With HSE06 with spin-orbit coupling, we obtain for Cs4Ba3Bi(CO3)4SeF3 (Pm) an E_g^dir − E_g (HSE06+SOC) of 0.12 eV.

Calculations on WSrON2 (Cc) with HSE06 with spin-orbit coupling yield an E_g^dir − E_g (HSE06+SOC) of 0.08 eV.

Calculations on KNaSrHgSbAs (Pmc21) with HSE06 with spin-orbit coupling yield an E_g^dir − E_g (HSE06+SOC) of 0.00 eV.

With HSE06 with spin-orbit coupling, we obtain for Cs2BaCdBiAs (Pmc21) an E_g^dir − E_g (HSE06+SOC) of 0.00 eV.

With HSE06 with spin-orbit coupling, we obtain for Bi2PTe3IBr2 (Cm) an E_g^dir − E_g (HSE06+SOC) of 0.01 eV.

With HSE06 with spin-orbit coupling, we obtain for CsCl-type CsF (Pm-3m) an E_g^dir − E_g (HSE06+SOC) of 0.00 eV, a valence-band-edge valley splitting calculated with HSE06 of 0.000 meV, a Rashba-like share of the spin pattern at the bottom of the conduction band (HSE06 hybrid functional) of 0.00 % and a relative weight of the Rashba component in the HSE06 valence-band-edge spin texture of 0.00 %.